We ran r²SCAN on HSE06 geometries on C on O's site next to Ga on Al's site in alpha-Al2O3 (space group R-3c) (charge -1, spin 1/2, about C1 symmetry, nucleus: O with 4 Al at 1.86 to 1.94 Å, 2.87 Å from the atom with the most spin) (remark: in a test radical the isotropic part was over 25% off the all-electron value) and found that its isotropic ¹⁷O hyperfine coupling a is -9.72 MHz and its axial ¹⁷O hyperfine coupling b (A∥ = a + 2b) is -2.72 MHz.
We ran PBEsol on r²SCAN+rVV10 geometries on a free-standing (111) film of 6 cation layers cut from polar orthorhombic (Pca21) ZrO2 (polar axis c, 1×2 cell, with 2 × (OH⁻ added on the positive face and H⁺ added on the negative face), doped with 2 La for Zr and 1 O vacancy per 92 Å² cell, dopants in the outermost cation layer at the polarization's negative face) (remark: not checked against measurements; includes a lasting rearrangement of the host; sensitive to the arrangement of H) and found that its change on doping in the vacuum-level step (polarization's positive face minus polarization's negative face) is 0.55 eV.